Calculated properties

Compound; Case; Method; Remark; Result
hydrogen-passivated Si(100)-2×1 surface with one hydrogen atom on each dimer atom; "etch step H2O2(g) → H2O (near the surface, with no covalent bond to it) + O (on the site's neighbour Si and a further Si), with the surface's Si-Si parted (the first reaction of H2O2 near the Si-Si back bond of (*Si)2(*SiH)SiH; biaxially strained by +2%), simulation cell of 1.23 nm²"; transition-state theory on r2SCAN+rVV10; "this method missed its lab check on barriers; another bond may react more easily"; "common logarithm of the rate in s⁻¹ per empty site for crossing the barrier from the gas at 1 Torr and 25 °C -3.9; common logarithm of the rate in s⁻¹ per empty site for crossing the barrier from the gas at 1 Torr and 250 °C -1.3; common logarithm of the rate in s⁻¹ per empty site for crossing the barrier from the gas at 1 Torr and 600 °C 0.4; log10 of the elementary-step rate constant in s⁻¹ from the adsorbed state at T = 25 °C 1.1; log10 of the elementary-step rate constant in s⁻¹ from the adsorbed state at T = 250 °C 5.6; log10 of the elementary-step rate constant in s⁻¹ from the adsorbed state at T = 600 °C 8.0"
low quartz SiO2(10-10) with 7.6 vicinal silanols per square nanometre; etch step (*O)3SiF + Cl2(g) → (*O)2SiClF + *OCl (Cl2 breaking the Si-O back bond), simulation cell of 1.31 nm²; transition-state theory on r2SCAN+rVV10; "this method missed its lab check on barriers; a lower path may exist; the reference surface relaxed to a lower form"; "common logarithm of the rate in s⁻¹ per empty site for crossing the barrier from the gas at 1 Torr and 25 °C -54.6; common logarithm of the rate in s⁻¹ per empty site for crossing the barrier from the gas at 1 Torr and 250 °C -30.1; common logarithm of the rate in s⁻¹ per empty site for crossing the barrier from the gas at 1 Torr and 600 °C -16.9; log10 of the elementary-step rate constant in s⁻¹ from the adsorbed state at T = 25 °C -50.4; log10 of the elementary-step rate constant in s⁻¹ from the adsorbed state at T = 250 °C -23.6; log10 of the elementary-step rate constant in s⁻¹ from the adsorbed state at T = 600 °C -9.3"
GaN(0001)-(2×2)-Ga_ad, clean surface; "reaction SiH2Cl2(g) → SiH2Cl* + Cl* (dissociative adsorption; SiH2Cl goes to the Ga adatom and Cl to the Ga rest atom) at an adatom and the nearest rest atom (bare Ga and bare Ga), A = 1.05 nm² per surface cell"; transition-state theory on HSE06-D3(BJ)//r2SCAN+rVV10; r2SCAN+rVV10 missed its lab check on barriers; "lg(r/s⁻¹) per free surface site, gas → TS, 1 Torr, 900 °C 4.5; lg(r/s⁻¹) per free surface site, gas → TS, 1 Torr, 1100 °C 4.1"
clean InN(11-20); "reaction H2O(g) → OH* + H* (dissociative adsorption; OH goes to the In atom and H to the N atom) at two bonded surface atoms (bare In and bare N), 1.40 nm² cell"; transition-state theory on rev-vdW-DF2//r2SCAN+rVV10; "r2SCAN+rVV10 missed its lab check on barriers; a higher saddle may lie on the way"; "lg(r/s⁻¹) per free surface site, gas → TS, 1 Torr, 550 °C 4.8; lg(r/s⁻¹) per free surface site, gas → TS, 1 Torr, 700 °C 4.5; log10 k_ads→TS (k in s⁻¹) at 400 °C 7.2; log10 k_ads→TS (k in s⁻¹) at 550 °C 8.3; log10 k_ads→TS (k in s⁻¹) at 700 °C 9.1"
otherwise H-passivated Ge(001)-2×1 surface; reaction SiH2Br2(g) → SiH2Br* + Br* (dissociative adsorption) at the two atoms of one dimer (bare Ge and bare Ge), A = 2.56 nm² per surface cell; transition-state theory on rev-vdW-DF2//r2SCAN+rVV10; "r2SCAN+rVV10 missed its lab check on barriers; a barrierless path may exist"; "lg(r/s⁻¹) per free surface site, gas → TS, 1 Torr, 300 °C 1.3; lg(r/s⁻¹) per free surface site, gas → TS, 1 Torr, 400 °C 1.2; lg(r/s⁻¹) per free surface site, gas → TS, 1 Torr, 500 °C 1.2; log10 k_ads→TS (k in s⁻¹) at 300 °C 9.6; log10 k_ads→TS (k in s⁻¹) at 400 °C 9.9; log10 k_ads→TS (k in s⁻¹) at 500 °C 10.1"
Cl-passivated Ge(001)-(2×1); reaction H(g) + Cl* → HCl(g) (abstraction by a radical) at a surface Sn atom next to Ge, A = 2.56 nm² per surface cell; transition-state theory on HSE06-D3(BJ)//r2SCAN+rVV10 with a CCSD(T) cluster correction; r2SCAN+rVV10 missed its lab check on barriers; "lg(r/s⁻¹) per free surface site, gas → TS, 1 Torr, 300 °C 5.1; lg(r/s⁻¹) per free surface site, gas → TS, 1 Torr, 400 °C 5.3; lg(r/s⁻¹) per free surface site, gas → TS, 1 Torr, 500 °C 5.4"
(010) surface of fluorinated β-Ga2O3, 11.6 F atoms/nm²; ligand transfer F* + SiH4 → H* + SiH3F, which hands H to a top Ga atom (originally bonded to 3 F and 2 O), surface area of 1.37 nm² per cell; transition-state theory on r2SCAN+rVV10; "this method missed its lab check on barriers; the surface is metastable, as it has a lower form"; "log10 of the pseudo-first-order rate constant in s⁻¹ per free site, from the gas at 1 Torr and 150 °C 3.9; log10 of the pseudo-first-order rate constant in s⁻¹ per free site, from the gas at 1 Torr and 250 °C 3.7; log10 of the pseudo-first-order rate constant in s⁻¹ per free site, from the gas at 1 Torr and 350 °C 3.6; log10 k_ads→TS (s⁻¹) at 150 °C, adsorbed state as reactant 7.0; log10 k_ads→TS (s⁻¹) at 250 °C, adsorbed state as reactant 8.1; log10 k_ads→TS (s⁻¹) at 350 °C, adsorbed state as reactant 8.8"
bare a-Al2O3 slab; ligand transfer O* + CF4 → O-CF3* + F*, which hands F to a top Al atom (originally bonded to 3 O), surface area of 1.11 nm² per cell; transition-state theory on RPBE//r2SCAN+rVV10; "not checked against measurements; one patch of a glass that a learned potential made"; "log10 of the pseudo-first-order rate constant in s⁻¹ per free site, from the gas at 1 Torr and 150 °C -17.2; log10 of the pseudo-first-order rate constant in s⁻¹ per free site, from the gas at 1 Torr and 250 °C -13.5; log10 of the pseudo-first-order rate constant in s⁻¹ per free site, from the gas at 1 Torr and 350 °C -10.9"
clean GaAs(001)-c(4×4)α surface; "reaction H2O(g) → OH* + H* (dissociative adsorption; OH goes to the Ga atom and H to the As atom) at the two atoms of one dimer (bare Ga and bare As), central member of a block of dimers, supercell area 1.28 nm²"; transition-state theory on HSE06-D3(BJ)//r2SCAN+rVV10; r2SCAN+rVV10 missed its lab check on barriers; "lg(r/s⁻¹) per free surface site, gas → TS, 1 Torr, 400 °C -2.7; lg(r/s⁻¹) per free surface site, gas → TS, 1 Torr, 550 °C -1.7; lg(r/s⁻¹) per free surface site, gas → TS, 1 Torr, 700 °C -1.0; log10 k_ads→TS (k in s⁻¹) at 400 °C 2.5; log10 k_ads→TS (k in s⁻¹) at 550 °C 4.2; log10 k_ads→TS (k in s⁻¹) at 700 °C 5.4"
β-phase Si3N4 (0001) surface functionalized with OH at 6.0 groups/nm² and NH at 6.0 groups/nm²; "etch step (*N)Si(OH)3 + H2O(g) → *NH + Si(OH)4(g) (H2O breaking the last Si-N back bond; once the site has reacted with 2 H2O), simulation cell of 1.50 nm²"; transition-state theory on RPBE//r2SCAN+rVV10; "r2SCAN+rVV10 missed its lab check on barriers; the reference surface relaxed to a lower form; the surface is metastable, as it has a lower form"; "common logarithm of the rate in s⁻¹ per empty site for crossing the barrier from the gas at 1 Torr and 25 °C -27.2; common logarithm of the rate in s⁻¹ per empty site for crossing the barrier from the gas at 1 Torr and 250 °C -14.9; common logarithm of the rate in s⁻¹ per empty site for crossing the barrier from the gas at 1 Torr and 600 °C -8.2; log10 of the elementary-step rate constant in s⁻¹ from the adsorbed state at T = 25 °C -18.4"
H-terminated 4H-SiC(0001) (one H per surface Si atom); etch step (*C)3Si• + HCl(g) → (*C)3SiCl + H(g) (the dangling bond taking Cl from HCl), simulation cell of 0.98 nm²; transition-state theory on rev-vdW-DF2//r2SCAN+rVV10; "r2SCAN+rVV10 missed its lab check on barriers; on the hexagonally stacked one of this polytype's two terraces; semilocal DFT tends to lower or remove radicals' barriers"; "common logarithm of the rate in s⁻¹ per empty site for crossing the barrier from the gas at 1 Torr and 25 °C 1.5; common logarithm of the rate in s⁻¹ per empty site for crossing the barrier from the gas at 1 Torr and 250 °C 2.3; common logarithm of the rate in s⁻¹ per empty site for crossing the barrier from the gas at 1 Torr and 600 °C 2.9; log10 of the elementary-step rate constant in s⁻¹ from the adsorbed state at T = 25 °C 8.0"
clean InAs(001)-β2(2×4); reaction Si2H6(g) → SiH3* + SiH3* (dissociative adsorption) at the two atoms of one dimer (bare As and bare As), the dimer is a top one, 2.96 nm² cell; transition-state theory on HSE06-D3(BJ)//r2SCAN+rVV10; r2SCAN+rVV10 missed its lab check on barriers; "lg(r/s⁻¹) per free surface site, gas → TS, 1 Torr, 400 °C -7.1; lg(r/s⁻¹) per free surface site, gas → TS, 1 Torr, 550 °C -5.3; lg(r/s⁻¹) per free surface site, gas → TS, 1 Torr, 700 °C -4.0; log10 k_ads→TS (k in s⁻¹) at 400 °C -0.9; log10 k_ads→TS (k in s⁻¹) at 550 °C 1.5; log10 k_ads→TS (k in s⁻¹) at 700 °C 3.1"
amorphous form of HfOF2; ligand transfer F* + SiHCl(CH3)2 → Cl* + SiHF(CH3)2, which hands Cl to a top Hf atom (originally bonded to 6 F), surface area of 1.39 nm² per cell; transition-state theory on rev-vdW-DF2//r2SCAN+rVV10; "r2SCAN+rVV10 missed its lab check on barriers; a higher saddle may lie on the way; one site of one small amorphous model; the barrier may be largely the molecule's release from another site"; "log10 of the pseudo-first-order rate constant in s⁻¹ per free site, from the gas at 1 Torr and 150 °C -2.8; log10 of the pseudo-first-order rate constant in s⁻¹ per free site, from the gas at 1 Torr and 250 °C -2.2; log10 of the pseudo-first-order rate constant in s⁻¹ per free site, from the gas at 1 Torr and 350 °C -1.8; log10 k_ads→TS (s⁻¹) at 150 °C, adsorbed state as reactant 1.4; log10 k_ads→TS (s⁻¹) at 250 °C, adsorbed state as reactant 3.4; log10 k_ads→TS (s⁻¹) at 350 °C, adsorbed state as reactant 4.8"
(010) surface of YF3; ligand transfer F* + HCl → Cl* + HF, which hands Cl to a top Y atom (originally bonded to 8 F), surface area of 1.66 nm² per cell; transition-state theory on rev-vdW-DF2//r2SCAN+rVV10; "r2SCAN+rVV10 missed its lab check on barriers; a lower path may exist; the products lie above the transition state"; "log10 of the pseudo-first-order rate constant in s⁻¹ per free site, from the gas at 1 Torr and 150 °C 0.1; log10 of the pseudo-first-order rate constant in s⁻¹ per free site, from the gas at 1 Torr and 250 °C 0.5; log10 of the pseudo-first-order rate constant in s⁻¹ per free site, from the gas at 1 Torr and 350 °C 0.8; log10 k_ads→TS (s⁻¹) at 150 °C, adsorbed state as reactant 5.9; log10 k_ads→TS (s⁻¹) at 250 °C, adsorbed state as reactant 7.1; log10 k_ads→TS (s⁻¹) at 350 °C, adsorbed state as reactant 7.9"
hydroxylated monoclinic HfO2(-111), with 2.3 terminal OH and 2.3 bridging OH per nm²; "reaction O-H* + Ge2H6 → O-GeH3* + GeH4 (first ligand exchange; GeH3 = germyl), in-plane supercell area of 1.31 nm²"; transition-state theory on r2SCAN+rVV10; this method missed its lab check on barriers; "log_10 r for barrier crossing from the gas phase (r in s⁻¹ per unoccupied site, p = 1 Torr, T = 100 °C) -6.0; log_10 r for barrier crossing from the gas phase (r in s⁻¹ per unoccupied site, p = 1 Torr, T = 200 °C) -4.6; log_10 r for barrier crossing from the gas phase (r in s⁻¹ per unoccupied site, p = 1 Torr, T = 300 °C) -3.7; log_10 r for barrier crossing from the gas phase (r in s⁻¹ per unoccupied site, p = 1 Torr, T = 400 °C) -3.1; log10 surface reaction rate constant (s⁻¹, from the adsorbed state, 100 °C) -3.3; log10 surface reaction rate constant (s⁻¹, from the adsorbed state, 200 °C) -0.1"
(100) surface of Si0.5Ge0.5 in the 2×1 reconstruction with one H at each end of every dimer; etch step H2O2(g) → H2O (near the surface, with no covalent bond to it) + O (on the site's neighbour Si and a further Ge), with the surface's Si-Ge parted (the first reaction of H2O2 near the Si-Si back bond of (*Ge)(*GeH)(*Si)SiH), near the site: one Si that starts bonded to Si at 2.36, Si at 2.36, Si at 2.39 and Ge at 2.41 Å, 1.22 nm² cell; transition-state theory on HSE06-D3(BJ)//r2SCAN+rVV10 with a ωB97M-V cluster correction; "r2SCAN+rVV10 missed its lab check on barriers; another bond may react more easily; one random arrangement of the alloy"; "common logarithm of the rate in s⁻¹ per empty site for crossing the barrier from the gas at 1 Torr and 25 °C -14.9; common logarithm of the rate in s⁻¹ per empty site for crossing the barrier from the gas at 1 Torr and 250 °C -7.3; common logarithm of the rate in s⁻¹ per empty site for crossing the barrier from the gas at 1 Torr and 600 °C -3.0; log10 of the elementary-step rate constant in s⁻¹ from the adsorbed state at T = 25 °C -9.1; log10 of the elementary-step rate constant in s⁻¹ from the adsorbed state at T = 250 °C 0.2; log10 of the elementary-step rate constant in s⁻¹ from the adsorbed state at T = 600 °C 5.2"